Computed values

| Crystal | Symmetry | System | Functional | Real part of the refractive index at 532 nm (provided the direct gap exceeds the photon energy) | Δn at 532 nm (for hν < direct E$_g$) |
|---|---|---|---|---|---|
| KOCN | R$\bar{3}$m | gap: HSE06, wavelength: 532, thickness: 500 | r²SCAN with independent particles and HSE06's gap, at 532 nm | 1.50 | 0.346 |